Simulation summary

We ran r²SCAN on In1 Na1 O2 (space group R-3m) and found that its binding energy of a hydrogen-like donor is 57.6 meV, its orbital radius of a hydrogen-like donor is 13.0 Å and its static permittivity that screens a point charge is 9.6.